DFT results

According to r2SCANh, Ge3SiO8 (P3221, trigonal) has a formation energy from the elements of -2.09 eV/atom.
According to r2SCAN+rVV10, Ag2HgSiSe2S2 (C2, monoclinic) has a formation energy from the elements of -0.35 eV/atom.